With HSE06, we obtain for an O vacancy near the interface of monoclinic HfO2(001) on amorphous SiO2 (2.0 Å into the amorphous SiO2 from interface 1, at a site bonded to 2 Si) (remark: one site in one model; a metastable level; this method missed its lab check; includes rebonding) an ε_opt(+1→+2) above the m-HfO2 VBM of 1.10 eV, an E_relax after vertical transition (+1 → +2) of 3.16 eV and a configuration-coordinate difference ΔQ between the +2 and +1 charge states of 11.6 amu^½ Å.